First-principles data

U2CuAuSn2 in #187, (1+1) SL by HSE06 -> theoretical electronic band gap 0.00 eV
Pb3SnSe2Te2 in #8 by PBEsol (remark: doubtful: the gap is so narrow that the bands may be inverted) -> hole conductivity effective mass (directional harmonic mean) 0.082 m_0
TiCoSi in Pnma by HSE06 -> formation enthalpy -0.67 eV atom⁻¹
MnRhZn2 in #123 by r2SCAN-L -> net spin moment 1.02 Bohr magnetons per atom
PuGaSn in #191, (1+1) SL by PBEsol -> density of states N(E) averaged over approximately EF ± 0.4 eV 1.865 states/eV per atom, spin polarisation in the vicinity of the Fermi level 72.80 %, maximum spin magnetic moment on a single atom 5.328 μB
AlB2-type WB2 by HSE06 -> density of states N(E) averaged over approximately EF ± 0.4 eV 0.376 states/eV per atom
Mo2BC2 in Imm2 by optPBE-vdW -> formation enthalpy 0.22 eV atom⁻¹
γ-TiAl in #123 by r²SCAN -> bulk modulus 121 GPa [experiment: TiAl (γ, P4/mmm): bulk modulus 111 GPa]